We ran PET-OMat-S (machine-learned potential) on Be2Si2As3P (space group C2) and found that its atomic volume is 18.7 Å3/atom.